Calculated properties

With PBE+D3(BJ), we obtain for a neutral Se-on-S antisite defect (Se$_\text{S}$) in In$_2$SeS (R3m) (28-atom cell, μ$_i$ = μ$_i$(pure element)) a formation energy E$_f$ of 0.2 eV.
Calculations on a neutral As-on-Sb antisite defect (As$_\text{Sb}$) in Ga$_3$As$_2$Sb (Cm) (30-atom cell, μ$_i$ = μ$_i$(pure element)) with SevenNet-l3i5+D3(BJ) (machine-learned potential) yield a formation energy E$_f$ of -0.5 eV.
With PBE, we obtain for a neutral C vacancy (site 1 of 3) in SnSi4C5 (I-4m2) (50-atom cell, from the pure elements) a formation energy E$_f$ of 4.5 eV.
Calculations on a neutral interstitial H atom (H$_\text{i}$) in SnSi$_2$Ge$_3$ (P3m1) (48-atom cell, μ$_i$ = μ$_i$(pure element)) with MS2 (remark: doubtful: it includes the strain energy of another functional's geometry) yield a formation energy E$_f$ of 0.9 eV.
Calculations on a neutral bromine-on-sodium antisite defect in tetragonal NaBiF₂Br₂ (P4mm) (+2% biaxial (001) strain, 24-atom supercell, elemental reference states) with PBEsol (remark: doubtful: it includes the strain energy of another functional's geometry) yield a formation energy E$_f$ of 4.9 eV.
Calculations on a neutral Si vacancy (site 7 of 11) in Ge3Si11 (R3m) (42-atom cell, Ge-rich) with PBEsol yield a formation energy E$_f$ of 2.4 eV.
Calculations on a neutral Zn vacancy in ZnO (P42/mnm) (under +3% of biaxial strain in the (001) plane, 32-atom cell, O-rich) with PBEsol yield a formation energy E$_f$ of 2.4 eV.
Calculations on a neutral interstitial Li atom (Li$_\text{i}$) in α-gallia (supercell of 40 atoms, under oxygen-rich conditions) with PBEsol yield a formation energy E$_f$ of 0.7 eV.
With PBE, we obtain for the neutral N self-interstitial (N$_\text{i}$) in Ta$_5$NbN$_6$ (Cm) (24-atom cell, μ$_i$ = μ$_i$(pure element)) a formation energy E$_f$ of 1.0 eV.
Calculations on a neutral Sn-on-In antisite in Nb6InSn (Pm-3) (32-atom cell, from the pure elements) with PBE (remark: doubtful: it includes the strain energy of another functional's geometry) yield a formation energy E$_f$ of -0.7 eV.
Calculations on a neutral Ti-on-Al antisite defect (Ti$_\text{Al}$) (next to 8 Al, 3 Nb and 1 Ti) in TiNbAl$_6$ (C2/m) (24-atom cell, μ$_i$ = μ$_i$(pure element)) with LDA yield a formation energy E$_f$ of 0.9 eV.
Calculations on a neutral interstitial Li atom (Li$_\text{i}$) in 2H-carborundum (supercell of 36 atoms, under silicon-rich conditions) with PBE+D3(BJ) (remark: doubtful: it includes the strain energy of another functional's geometry) yield a formation energy E$_f$ of 3.1 eV.
Calculations on a neutral missing Ge atom (v$_\text{Ge}$) (site 1 of 3) in Ge$_3$Si$_5$ (Cm) (supercell of 32 atoms, under germanium-rich conditions) with LDA (remark: doubtful: it includes the strain energy of another functional's geometry) yield a formation energy E$_f$ of 3.2 eV.
With PBEsol, we obtain for a neutral missing Zr atom (v$_\text{Zr}$) (site 2 of 3) in HfZr$_5$N$_6$ (C2/m) (24-atom cell, μ$_i$ = μ$_i$(pure element)) a formation energy E$_f$ of 3.3 eV.
Calculations on the point defect Ni_P× in NiPO₃ (C2/m) (30-atom supercell, elemental reference states) with rev-vdW-DF2 (remark: not the ground state) yield a formation energy E$_f$ of 2.6 eV.
Calculations on a neutral Hf vacancy (site 1 of 2) in Hf3ZrN4 (Cmmm) (32-atom cell, from the pure elements) with MACE-MPA-0 (machine-learned potential) yield a formation energy E$_f$ of 2.2 eV.